DFT results

At the DFT (r2SCAN) level, V2Ru5Ir [Amm2] shows a magnetic moment of 0.07 Bohr magnetons per atom.

At the r2SCAN+rVV10 level, CuH2P2O7 [C2/c] shows a ΔH_f of -1.78 eV atom⁻¹.

At the DFT (r2SCAN) level, Gd3CuSnS7 [P63] shows a hole effective mass in the ab plane of 1.1 m_0 and an effective mass of holes in the c direction of 3.0 m_0.

At the DFT (r2SCAN) level, MnPd4Sb [C2/m] shows a ⟨q_Bader⟩(Mn) of 0.95 e, a ⟨q_Bader⟩(Pd) of -0.37 e and a ⟨q_Bader⟩(Sb) of 0.51 e.